compound; symmetry; system; functional; remark; result
hafnium zirconate; No. 7; nitrogen at an interstitial site (N_{i}), polar orthorhombic phase, Hf and Zr in alternate (001) planes, charge +2, spin 1/2, about C1 symmetry, nucleus: N with 2 O at 1.31 to 1.37 Å, 1 Zr at 2.16 Å and 1 Hf at 2.37 Å, part of the defect and with the most spin; r2SCAN on HSE06 geometries; in a test radical the isotropic part was over 25% off the all-electron value; "¹⁴N isotropic hyperfine coupling constant 51.5 MHz; ¹⁴N dipolar HFCC A_dip (A∥ = A_iso + 2A_dip) 36.2 MHz"
elemental rhodium; No. 225; Ta solute atom at an Rh lattice site, coherent TB on (111),; RPBE on r2SCAN geometries; not checked against measurements; "segregation energy at the site closest to the fault plane (negative = bound) -0.041 eV; segregation energy at the lowest-energy site near the fault (negative = bound) -0.105 eV"
model SiOCH: methylated a-SiO2, 2.8 Si-CH3 nm⁻², 1.4 OH nm⁻²; -; reaction O-H* + SiMe2(NMe2)2 → O-SiMe2(NMe2)* + HNMe2 (SiMe2(NMe2)2 = bis(dimethylamino)dimethylsilane), 1.45 nm² slab cell, gas phase at 10 Pa; transition-state theory on optB88-vdW//r2SCAN+rVV10; "not checked against measurements; one patch of a glass that a learned potential made; the slab may have a lower form"; log10 k in s⁻¹ for the product desorption step at 250 °C 12.1
corundum Al2O3; -; stress-free, space group R-3c; r2SCAN+rVV10; "not checked against measurements; the corundum cell's phonons weren't tested"; "shortest lattice parameter 4.750 Å; middle value of the three lattice constants 4.750 Å; lattice constant along the longest crystallographic axis 12.963 Å; volume per f.u. 42.21 Å3; maximum ionic displacement relative to the ideal sites 0.00 Å"
AlTa2C; No. 194; cobalt substituting for aluminum (Co_{Al}); PBEsol on r2SCAN geometries; not checked against measurements; solution energy of Co relative to bulk Co and bulk Al 1.33 eV
Ti(NH)I(ads) → Ti(NH)(ads) + I(ads) on TiN(100) with mixed N/Ti termination; -; -; harmonic transition-state theory on optB88-vdW//rev-vdW-DF2; the same calculation in rev-vdW-DF2 missed its lab check on barriers; "base-10 logarithm of the forward reaction rate constant in s⁻¹ at 200 °C -0.5; base-10 logarithm of the forward reaction rate constant in s⁻¹ at 300 °C 1.7; base-10 logarithm of the forward reaction rate constant in s⁻¹ at 400 °C 3.3; log10 kb (s⁻¹ per site, unit coverages) at 300 °C 12.3"
NiCl2(10-14) surface; -; reaction NiH* + Cl* + H2(g) → NiH2* + HCl(g) at a top Ni atom (originally bonded to 5 Cl), 1.44 nm² surface cell; rev-vdW-DF2//r2SCAN+rVV10; "not checked against measurements; a state may be metastable; includes a rearrangement of the surface; its electronic state is in doubt"; reaction energy of ligand uptake 0.45 eV
gas-phase DI process e⁻ + Cr(CO)3 → 2e⁻ + Cr(CO)2⁺ + CO; -; -; B2GP-PLYP-D3(BJ)//ωB97X-D3(BJ); "not checked against measurements; a ground state's spin is unsure"; thermodynamic threshold (T = 0 K) 6.53 eV
reaction Ni(acac)* + O* → Ni* + CH3C(O)2CHC(CH3)O* on Ni(111); -; acac: acetylacetonate; rev-vdW-DF2; "this method missed its lab check; only an estimate, as no saddle converged"; activation energy relative to the separately adsorbed reactants 1.79 eV
wurtzite-structure GaN containing 16.7 at.% zinc and 16.7 at.% hafnium relative to total cations; -; (0001) film, εxx = εyy = -2%, single SQS cell (Ga32Zn8Hf8N48), single ferroelectric domain; DFT (r2SCAN); not checked against measurements; "C11 317 GPa; C12 153 GPa; C13 120 GPa; C33 322 GPa; C44 71 GPa"
MoNiP8; P-31c; r2SCAN structure; r2SCAN + spin-orbit coupling + Boltzmann transport with a constant mean free path; not checked against measurements; "Δρ⊥/ρ0 (orbital, averaged over three axes, Bλ = 100 T·nm) 5.4 %; Δρ⊥/ρ0 (orbital, averaged over three axes, Bλ = 1000 T·nm) 140 %; relative resistivity change from orbital motion in a longitudinal magnetic field, averaged over three axes at Bℓ = 100 T nm 2.8 %; relative resistivity change from orbital motion in a longitudinal magnetic field, averaged over three axes at Bℓ = 1000 T nm 43 %"
adsorbate-free Si(001)-(2×1) with one C atom immediately below the reaction site; -; reaction Si2H6(g) → Si2H5* + H* (dissociative adsorption) at the two atoms of one dimer (bare Si and bare Si), 2.36 nm² surface cell; RPBE//r2SCAN+rVV10; r2SCAN+rVV10 missed its lab check on barriers; "activation energy with respect to the adsorbed reactant 0.06 eV; apparent barrier referenced to separated reactants 0.23 eV; reverse barrier 1.95 eV; overall activation energy, largest rise from any state to a later one 0.23 eV"
InGaZnO4 in the amorphous phase; -; "O atom (bonded to 2 Ga and 1 Zn; 3.58 Å from the defect) at an O vacancy holding one H (charge +1; as H on metal; the missing O was bonded to 1 In and 2 Ga; nearest metals Ga at 1.9 Å, Ga at 2.1 Å, In at 2.3 Å, Zn at 2.8 Å and Zn at 3.1 Å)"; LAK on r2SCAN geometries; "such values missed their lab check; a learned potential made the glass; includes a lasting rearrangement of the glass"; ¹⁷O NMR quadrupolar coupling parameter C_Q 4.08 MHz
amorphous phase of In-Ga-Zn-O with 1:3:2 cation stoichiometry; -; "In atom (neighbours O at 2.08, 2.13, 2.13, 2.14 and 2.16 Å; nearest metal Ga at 2.97 Å), defect-free, melt-quenched sample 7"; r2SCAN ΔSCF; "not checked against measurements; a learned potential made the glass"; XPS chemical shift ΔEb of the In 3d level relative to its mean in the defect-free film 0.14 eV
reaction 37/4 RhSi(s) + [RhCl(CO)2]2(g) → 9/4 Rh5Si3(s) + 2 SiO2(s) + 4 C(s) + 1/2 SiCl4(g); -; -; optB88-vdW//rev-vdW-DF2; this method missed its lab check, putting depositions too far uphill; "reaction energy without zero-point or thermal corrections -11.79 eV; Gibbs free energy change at 200 °C for gaseous reactants and products each at 1 bar -10.62 eV; Gibbs free energy change at 300 °C for gaseous reactants and products each at 1 bar -10.41 eV; Gibbs free energy change at 400 °C for gaseous reactants and products each at 1 bar -10.18 eV"
gas-phase DI process e⁻ + TaF5(PH3) → 2e⁻ + TaF5⁺ + PH3; -; -; ωB97M-V//ωB97X-D3(BJ); not checked against measurements; thermodynamic threshold (T = 0 K) 13.92 eV